First-principles data

* CsCdPO4 in P-3: r2SCAN net moment 0.00 μB per atom
* MnCo2 in I4/mmm: r2SCAN net moment 2.37 μB per atom
* CaHg6F8 in R-3m: r²SCAN+rVV10 net moment 0.00 μB per atom
* Pb2NiPoO6 in C2/m: r²SCAN+U net moment 0.00 μB per atom
* RbLaS2 in R-3m: HSEsol net moment 0.00 μB per atom
* Sr2CeO4 in I4/mmm: PBE net moment 0.00 μB per atom
* YGaTeO6 in P-31c: r2SCAN net moment 0.00 μB per atom
* Ni2Al in I4/mmm: r2SCAN (remark: the magnetic order is undecided) net moment 0.00 μB per atom
* Zr2ZnB2 in P-6m2: PBE net moment 0.00 μB per atom
* NiHfCl6 in R-3: r²SCAN+U net moment 0.00 μB per atom
* Li2ScPd in F-43m: PBE net moment 0.00 μB per atom
* Y3MgCo4 in Pmm2: r2SCAN net moment 0.74 μB per atom
* Yb2Pt2Br in R-3m: r2SCAN net moment 0.06 μB per atom
* KNaSO4 in I-4: HSE06 net moment 0.00 μB per atom
* NaCl-type DyAs: PBE (remark: 4f moments left out) net moment 0.00 μB per atom
* CsFe2F6 in Imma: r²SCAN+rVV10 net moment 0.00 μB per atom
* MgV6O7 in R3m: r²SCAN+U net moment 0.00 μB per atom
* Mn5FeAl2 in Amm2: r²SCAN+rVV10 net moment 0.56 μB per atom
* Cr3Ir in Pm-3n: PBE net moment 0.00 μB per atom
* CuTiF6 in P-1: PBE net moment 0.00 μB per atom
* LuZn2 in Imma: r2SCAN net moment 0.00 μB per atom
* TlTaNiS3 in Cmcm: r²SCAN+rVV10 net moment 0.00 μB per atom
* Na5Mn4AlO10 in C2/m: r²SCAN+U+rVV10 net moment 0.00 μB per atom
* NiHfTa2O8 in P2: PBE net moment 0.00 μB per atom
* TlCrMo2O8 in P-3: r2SCAN net moment 0.00 μB per atom
* MgSc2Cl6 in Fdd2: r2SCAN net moment 0.00 μB per atom
* Fe2CoPdN in Pmma: r2SCAN net moment 1.56 μB per atom
* KTlSeO3 in P-3: r2SCAN net moment 0.00 μB per atom
* ThMn2P2 in P21/m: r2SCAN net moment 0.00 μB per atom
* Y2ZnO2Cl4 in P-4m2: r²SCAN+rVV10 net moment 0.00 μB per atom
* TaIBr4 in C2/m: r²SCAN+D4 net moment 0.00 μB per atom
* UCo2Ga2 in I4/mmm: r2SCAN net moment 0.28 μB per atom